Computed values

| Formula | Space group | System | Functional | Result |
|---|---|---|---|---|
| PtRu$_{2}$Ta | I$\bar{4}$m2, #119 | - | r2SCAN+rVV10 | V/N 15 Å³ per atom |
| MoTa$_{4}$Ti | C2/m, #12 | +1.5% strain applied along the [100] axis | r2SCAN | a 10.45 Å; cell length b 3.210 Å; lattice parameter c 6.604 Å; crystal density 13.73 g cm⁻³; mean distance to the closest neighbouring atom 2.776 Å; shortest bond length from Mo to its first coordination sphere 2.745 Å |